First-principles data

Compound  Symmetry  Method  Result
ScBa2O3F  No. 129  r2SCAN  CBM effective mass 0.63 mₑ
Ir2CuAl  Fm-3m  PBEsol  B0 255 GPa